DFT results

Crystal  Symmetry  Case  Functional  Remark  Result
amorphous In-Ga-Zn-O (In:Ga:Zn = 2:1:2)  -  O atom (bonded to 2 In and 1 Zn at 1.87 to 2.11 Å), pristine structure from quench run 1  HSE06 on r²SCAN geometries  such values missed their lab check; a learned potential made the glass  quadrupole coupling C_Q of ¹⁷O 4.90 MHz
bcc Mo(110) / 4 atomic planes of bcc Ta(110) / bcc W(110) junction  -  bottom → top, ε$_{max}$ = 2.7%, close-packed rows ∥  RPBE  the same calculation in r2SCAN missed its lab check; an idealized interface  work of adhesion (between the lower Mo and the Ta) 5.24 J/m²; work of adhesion (between the Ta and the upper W) 5.65 J/m²
C  Fd$\bar{3}$m  (H$_{\mathrm{i}}$–B$_{\mathrm{C}}$) defect complex, charge 0, C1 but nearly Cs symmetry, local vibrational mode: the 2nd highest of 3  r2SCAN  -  isotope shift of the harmonic wavenumber (D in place of the defect's H) -509.2 cm-1; harmonic H/D wavenumber ratio (D in place of the defect's H) 1.298; isotope shift of the harmonic wavenumber (¹⁰B in place of ¹¹B at the defect's B) 6.4 cm-1; isotope shift of the harmonic wavenumber (¹³C in place of ¹²C at a C 1.13 Å from the defect's H) -8.9 cm-1
CH_ad → C$_{ad}$ + H_ad on Al/Ni-terminated NiAl(110)  -  -  rev-vdW-DF2  -  C-H distance in the transition state (breaking bond) 1.72 Å; magnitude of the transition state's imaginary frequency (rigid slab) 838 cm-1; net Bader charge on the adsorbate in the transition state -1.72 e; zero-point correction to the forward barrier -0.13 eV
reaction [Ti(OH)$_{4}$(H$_{2}$O)$_{2}$] + C$_{5}$H$_{9}$NO$_{4}$ ⇌ [Ti(C$_{5}$H$_{7}$NO$_{4}$)(OH)$_{2}$(H$_{2}$O)] + 3 H$_{2}$O in aqueous solution  -  ligand, in any protonation state: L-glutamate  r²SCAN-D4/SMD//B3LYP-D4 with no outer waters  not checked against measurements, and ωB97M-V/SMD's mean absolute error on binding constants is 8.1 log units  log10 of the equilibrium constant at 25 °C 7.7
H_i defect in amorphous In-Zn oxide, cation ratio In:Zn = 1:1  -  site-averaged value  DD-PBE0 + transition-state theory with r²SCAN prefactors  a learned potential made the glass; not checked against measurements; in r2SCAN it would probably ionise first at some sites; a larger cell would probably lower r2SCAN's barrier at some sites  log10 of the lowest-barrier hop's rate per second (charge -1, H moves among the metals, at 100 °C) 2.2; log10 of the lowest-barrier hop's rate per second (charge -1, H moves among the metals, at 250 °C) 5.3; log10 of the lowest-barrier hop's rate per second (charge -1, H moves among the metals, at 400 °C) 7.0
first transition state in the aqueous cleavage of the Sn-O bond of Sn(CH3)(OH)2-OSn(OH)2CH3 (a cluster model of a tin-oxo resist) by H2SO4  -  3 further explicit waters, etchant at 1 mol/L, its parts already together, a path on which the metal first binds the new group; at this point: Sn-O forms  B3LYP-D4/C-PCM  -  Sn-O distance (bond to the leaving group) 2.128 Å; magnitude of the imaginary frequency 53 cm-1; Sn-O distance (forming bond) 2.808 Å; angle between the forming bond and the bond to the leaving group 60 degrees
O vacancy near the interface between amorphous HfO$_{2}$ and monolayer MoS$_{2}$, HfO$_{2}$ on top  -  depth 4.2 Å in a-HfO$_{2}$ from interface 1, 3-fold Hf-coordinated site, E$_{F}$ = E$_{V}$(1L-MoS$_{2}$), O$_{2}$ molecule as reference  HSE06+D3(BJ)  one site in one model; a lower structure may be missing; not checked against measurements  formation energy (charge +2) 0.76 eV
BaIrP  P2$_{1}$3  r2SCAN lattice parameters and atomic positions  PBEsol + Boltzmann transport with a constant mean free path  not checked against measurements  transverse orbital magnetoresistance Δρ/ρ (averaged over three axes, with field times mean free path at 100 T nm) 0.98 %; transverse orbital magnetoresistance Δρ/ρ (averaged over three axes, with field times mean free path at 1000 T nm) 47 %; longitudinal orbital magnetoresistance Δρ/ρ (averaged over three axes, with field times mean free path at 100 T nm) 0.46 %; longitudinal orbital magnetoresistance Δρ/ρ (averaged over three axes, with field times mean free path at 1000 T nm) 14 %
gas-phase GeH$_{3}$(SH) fragmenting into GeH$_{2}$(SH) and atomic hydrogen  -  -  r²SCAN-D4//ωB97X-D3(BJ)  not checked against measurements  bond dissociation energy at 0 K 3.29 eV
fluorosilicate glass (SiOF) with 7% F (modelled as Si36F8O68)  -  reaction Si-O + H2 → Si-H + H-O of one molecule with one Si-O bond, at one 1.63 Å bond picked for a low product, with the attacked Si bonded to 4 O, and the leaving O to 2 Si at an angle of 123° to the bond  transition-state theory on r²SCAN+rVV10  not checked against measurements; the glass is a bond-switching model; may be several orders of magnitude too high; no tunnelling or back reaction  log10 of the rate constant in s⁻¹ (once the molecule is beside the bond, 25 °C) -26.6; log10 of the rate per bond in s⁻¹ (in equilibrium with the gas at 1 bar, 25 °C) -32.0
NiSi2  Fm-3m  free-standing 1.34 nm diameter [110] nanowire, 41 atoms per repeat, as Ni14Si27, 300 K, current along the wire  r2SCAN  not checked against measurements  ballistic conductance 7.95 G₀; ballistic conductance per cross-sectional area 0.440 ×10¹⁵ S/m²; ratio to the bulk's ballistic conductance per area 0.798; ratio to the bulk's conductivity (at the same constant relaxation time) 0.767
the reaction HfNBr* → HfN* + Br* on Hf/N-terminated HfN(100)  -  -  optB88-vdW//rev-vdW-DF2  the same calculation in rev-vdW-DF2 missed its lab check; the program warned about an electronic state  activation barrier from the adsorbed reactant 0.51 eV
α-cristobalite SiO2(101) with 4.9 single silanols per nm²  -  band of the symmetric C-H stretch of CH3 bonded to O (3 modes per cell) at the reacting site after the step O-H* + Hf(OMe)4 → O-Hf(OMe)3* + MeOH, 1.6 nm² cell  rev-vdW-DF2  the product may have lower forms  mean length of the stretching bonds 1.104 Å
the reaction Al(CH3)3* + TiI4* → Al(CH3)3I* + TiI3* on Al-terminated Al3Ti(110)  -  -  harmonic transition-state theory on RPBE//rev-vdW-DF2  close to its periodic image, so may depend on the cell's size; the path may rise further; a much lower path may exist; only an estimate, as no saddle converged  log10 of the forward rate constant in s⁻¹ (200 °C, per site at unit coverages) -5.7; log10 of the forward rate constant in s⁻¹ (300 °C, per site at unit coverages) -2.4; log10 of the forward rate constant in s⁻¹ (400 °C, per site at unit coverages) -0.2; log10 of the backward rate constant in s⁻¹ (300 °C, per site at unit coverages) -4.7
WSi$_{2}$  I4/mmm  isolated [100] nanowire with a diameter of 1.65 nm, made, 51-atom W$_{17}$Si$_{34}$ repeat unit  RPBE on rescaled r²SCAN geometries  not checked against measurements  excess energy over the bulk crystal (0 K) 0.492 eV/atom; excess energy per nominal surface area (0 K) 2.37 J/m²